Computed values

When a sheet of TiCo2Se3 in P21/m (1 layer) is calculated with DFT-HSE06 (remark: doubtful: it includes the strain energy of another functional's geometry), the heat of formation is -0.81 eV atom⁻¹. When the (100) facet of tetragonal CrCuO3SSr2 in P4/nmm (slab thickness = 3.9 Å) is calculated with DFT-r2SCAN, the ionisation energy is 1.71 eV. When the (100) facet of orthorhombic Au2PdTi in Pmmn (slab thickness = 9.4 Å) is calculated with WC, the WF is 4.75 eV. We ran r2SCAN+SOC on tetragonal HfNbSn in I4/mmm (remark: doubtful: it includes the strain energy of another functional's geometry) and found that its heat of formation is -0.35 eV atom⁻¹. We ran DFT (LDA) on Cl substituting for S in Sc2GeS in R-3m (1 in 7) (remark: doubtful: it includes the strain energy of another functional's geometry) and found that its ΔE_sub is 0.85 eV. We ran DFT-PBEsol on tetragonal Ca2Ge3Pd4Sc in P-4m2 and found that its N(E) within ~0.4 eV of EF is 0.580 states/eV per atom. We ran DFT-PBEsol on a neutral Ni antisite on the Pd site (NiPd) in cubic NiPd2Zn in Fm-3m (32-atom supercell) (remark: doubtful: the average over energy may be far from the value at the Fermi level itself, and can even change the other way) and found that its N(E) within ~0.4 eV of EF is 1.285 states/eV per atom and its spin polarization near the Fermi level is -43.77 %. When a (11-20) film of Sr2BiI (about 10 Å thick (on the ordered crystal's own axes), with P for the outermost Bi) is calculated with BLYP, the electron affinity χ is 1.16 eV.